Calculated properties

Formula; Space group; System; Method; Remark; Result
baddeleyite-type HfO2; -; (N_i–Ta_Hf) defect complex, charge +1, spin 1/2, about C1 symmetry, nucleus: O with 1 N at 1.34 Å, 1 Ta at 2.03 Å and 2 Hf at 2.53 to 2.73 Å, part of the defect, 1.34 Å from the atom with the most spin; DD-PBE0 on HSE06 geometries; this charge is never the stable one; "isotropic hyperfine interaction with the oxygen-17 nucleus -30.5 MHz; anisotropic ¹⁷O hyperfine coupling constant b (A∥ = a + 2b) -62.3 MHz; C_Q(¹⁷O) -8.64 MHz; Voronoi spin population of the atom 0.337 electrons"
α-Al2O3; R-3c; (Va_O–Hf_Al) defect complex, charge 0, spin 1/2, about C1 symmetry, nucleus: O with 4 Al at 1.84 to 1.98 Å, 3.15 Å from the atom with the most spin; DD-PBE0 on HSE06 geometries; -; "isotropic hyperfine interaction with the oxygen-17 nucleus -23.7 MHz; anisotropic ¹⁷O hyperfine coupling constant b (A∥ = a + 2b) -3.41 MHz; C_Q(¹⁷O) 2.14 MHz; Voronoi spin population of the atom 0.029 electrons"
ordered Hf0.5Zr0.5O2; Pc; (Y_Hf–Ti_Hf) defect complex, polar orthorhombic phase, Hf and Zr in alternate (001) planes, charge 0, spin 1/2, about C1 symmetry, nucleus: O with 1 Hf at 2.13 Å, 1 Ti at 2.14 Å, 1 O at 2.26 Å and 1 Zr at 2.27 Å, with the most spin; PBEsol on HSE06 geometries; a lower, rearranged state exists; "isotropic hyperfine interaction with the oxygen-17 nucleus -35.7 MHz; anisotropic ¹⁷O hyperfine coupling constant b (A∥ = a + 2b) -75.0 MHz; C_Q(¹⁷O) -6.75 MHz; Voronoi spin population of the atom 0.492 electrons"
monoclinic ZrO2; P21/c; (Va_O–Sr_Zr) defect complex, charge -1, spin 1/2, on the O site with 3 Zr at a mean 2.09 Å, about C1 symmetry, nucleus: O with 4 Zr at 2.17 to 2.33 Å, 2.18 Å from the atom with the most spin; DD-PBE0 on HSE06 geometries; -; "isotropic hyperfine interaction with the oxygen-17 nucleus -11.5 MHz; anisotropic ¹⁷O hyperfine coupling constant b (A∥ = a + 2b) -4.72 MHz; C_Q(¹⁷O) 0.61 MHz; Voronoi spin population of the atom 0.080 electrons"
β-Ga2O3; C2/m; Pd on Ga's site, charge 0, spin 1/2, on the Ga site with 6 O at a mean 2.00 Å, about C1 symmetry, nucleus: O with 2 Ga at 1.83 to 1.84 Å and 1 Pd at 2.00 Å, 2.0 Å from the atom with the most spin; DD-PBE0 on HSE06 geometries; -; "isotropic hyperfine interaction with the oxygen-17 nucleus -13.1 MHz; anisotropic ¹⁷O hyperfine coupling constant b (A∥ = a + 2b) -1.73 MHz; C_Q(¹⁷O) 8.18 MHz; Voronoi spin population of the atom 0.005 electrons"
cubic Y2O3; Ia-3; interstitial H next to interstitial O, charge 0, spin 1/2, about C1 symmetry, nucleus: O with 1 O at 2.23 Å and 4 Y at 2.25 to 2.35 Å, 2.23 Å from the atom with the most spin; HSE06; this charge is never the stable one; "isotropic hyperfine interaction with the oxygen-17 nucleus -66.7 MHz; anisotropic ¹⁷O hyperfine coupling constant b (A∥ = a + 2b) -53.0 MHz; C_Q(¹⁷O) -5.05 MHz; asymmetry parameter η 0.28; Voronoi spin population of the atom 0.327 electrons; l = 0 projected spin population in the atom's PAW sphere 0.010 electrons"